Simulation summary

## tetragonal Y$_2$Ni$_2$O$_5$ [P4$_2$/m]
DFT-r2SCAN results
conduction-band effective mass: 2.31 m_e

## monoclinic lithium orthoantimonate [P2/c]
DFT-PBEsol results
conduction-band effective mass: 0.55 m_e

## monoclinic LiPoO$_2$Br [P2$_1$/m]
DFT-r2SCAN results
conduction-band effective mass: 1.02 m_e

## triclinic AuGaBrI$_3$ [P1], isolated sheet, layer count 2
DFT (LDA) results
conduction-band effective mass: 1.98 m_e

## monoclinic Cd$_2$TaNbO$_7$ [Cm]
optB88-vdW results
conduction-band effective mass: 0.73 m_e

## Ca2PdH4 [I4/mmm]
rev-vdW-DF2 results
conduction-band effective mass: 0.23 m_e

## MgLi2SiSe3S [Cm]
DFT-HSE06 results
conduction-band effective mass: 0.27 m_e

## Ga2TeSe [P63mc]
HLE16 results
conduction-band effective mass: 0.21 m_e

## CsHBr2 [I4/mcm]
DFT-r2SCAN results
conduction-band effective mass: 0.38 m_e

## tetragonal MnAlSi [I4mm]
vdW-DF-C09 results
remark: doubtful
conduction-band effective mass: 1.13 m_e

## tetragonal Hf$_4$Pt$_4$AlInSb$_2$ [I$\bar{4}$]
DFT-PBEsol results
conduction-band effective mass: 0.74 m_e

## monoclinic BiSbTe$_2$O$_7$ [C2]
DFT-r2SCAN results
remark: doubtful: two programs disagree under PBEsol
conduction-band effective mass: 0.77 m_e